r2SCAN+rVV10 predicts that a sheet of GeSb2Se4 [R3m] (1 layer) (remark: doubtful) has a VBM depth below vacuum of 4.98 eV.